DFT results

| Crystal | Symmetry | Case | Theory | Remark | Barrier for holes from InP by HSE06 [eV] | Limiting barrier from InP by HSE06 at the most stable face [eV] |
|---|---|---|---|---|---|---|
| YMoO3 | Pnma | (100) surface plane | band alignment (HSE06, as a correction to r2SCAN) | about 0.5 eV less on a face of like energy | -1.39 | -1.39 |
| Ba3ZnTiWO9 | P3m1 | (11-20) surface, against: InP | band alignment (HSE06, as a correction to r2SCAN) | about 1.4 eV less on a face of like energy | 1.44 | 1.44 |